Computed values

β-Ge3N4 [P63/m], started as P63
functional: PBEsol
remark: doubtful
energy of formation: -0.14 eV per atom
measured: Ge3N4 (phase not stated): formation enthalpy -67 kJ/mol (298 K)

CaMnIrP2 [#119]
functional: SevenNet-0 (machine-learned potential)
energy of formation: -0.84 eV per atom

BaCuInH6 [#216]
functional: revTPSS
remark: doubtful: it includes the strain energy of another functional's geometry
energy of formation: 0.02 eV per atom

ordered Ga1.5Al0.5O3 [#146]
functional: SevenNet-l3i5+D3(BJ) (machine-learned potential)
energy of formation: -2.20 eV per atom

CdSnO2 [P4/nmm]
functional: r2SCAN+rVV10
energy of formation: -1.18 eV per atom

TiTa2Nb2Ru5 [#123]
functional: r²SCAN
energy of formation: -0.42 eV per atom

Mg2Bi [#225]
functional: MACE-MPA-0 (machine-learned potential)
energy of formation: -0.05 eV per atom

TiNbN2 [#74]
functional: r²SCAN
energy of formation: -1.57 eV per atom

SnZn3O4 [#12]
functional: PBE+D3(BJ)
remark: doubtful: it includes the strain energy of another functional's geometry
energy of formation: -1.16 eV per atom

MgSiP2 [#33]
functional: LDA
energy of formation: -0.41 eV per atom

ZnSiSb2 [#160]
functional: LAK
remark: doubtful: it includes the strain energy of another functional's geometry
energy of formation: 0.06 eV per atom

NaCl-type HfC
functional: r²SCAN
energy of formation: -1.18 eV per atom
measured: formation enthalpy -230.3 kJ/mol (B1, 298 K)

AlB2N3 [#36]
functional: SevenNet-l3i5 (machine-learned potential)
energy of formation: -1.04 eV per atom

CdCl2 [#164]
functional: PBE+D3(BJ)
energy of formation: -1.18 eV per atom
measured: CdCl2 (C19, R-3m): formation enthalpy -391.5 kJ/mol (298.15 K)

CoIrNi2Ge4 [#6]
functional: PBEsol
energy of formation: -0.36 eV per atom

W7Cr [C2/m]
functional: PBE
energy of formation: 0.04 eV per atom

SrPbAsBr [Pmm2]
functional: PET-MAD-S 1.6+D3(BJ) (machine-learned potential)
energy of formation: -1.01 eV per atom

ordered Hf0.25Ti0.75Si [#6]
functional: PBEsol
remark: doubtful: it includes the strain energy of another functional's geometry
energy of formation: -0.84 eV per atom

Ni2Ge [#194]
functional: revPBE
remark: doubtful: it includes the strain energy of another functional's geometry
energy of formation: -0.25 eV per atom
measured: Ni2Ge (Pnma): formation enthalpy -111 kJ/mol

In4TeSeS2 [#156]
functional: PBE+D3
energy of formation: -0.49 eV per atom

PtNi3Ge2Si2 [#6]
functional: PBEsol
remark: doubtful: it includes the strain energy of another functional's geometry
energy of formation: -0.47 eV per atom

YHfC2 [#166]
functional: PET-MAD-S 1.6 (machine-learned potential)
energy of formation: -0.61 eV per atom

InVO4 [#65]
functional: PBE
energy of formation: -1.83 eV per atom

LaLuAl2O6 [#121]
functional: SevenNet-0+D3(BJ) (machine-learned potential)
energy of formation: -3.43 eV per atom

IrCu3Al8 [#5]
functional: SevenNet-0 (machine-learned potential)
energy of formation: -0.35 eV per atom

Mn2CoPdSb2 [#160]
functional: PBE
energy of formation: -0.15 eV per atom

ordered W0.5Mo0.5N [#9]
functional: PET-OMat-S (machine-learned potential)
energy of formation: -0.39 eV per atom

SnPbSeTe [#129]
functional: rev-vdW-DF2
energy of formation: -0.43 eV per atom

LuYO3 [#156]
functional: PBE
energy of formation: -3.49 eV per atom

PdCo2Ni [#25]
functional: r²SCAN
remark: doubtful: it includes the strain energy of another functional's geometry
energy of formation: 0.06 eV per atom

SnGeCO [P3m1]
functional: RPBE
remark: doubtful: it includes the strain energy of another functional's geometry
energy of formation: 0.19 eV per atom

PbSb2S2Te2 [#160]
functional: rev-vdW-DF2
energy of formation: -0.10 eV per atom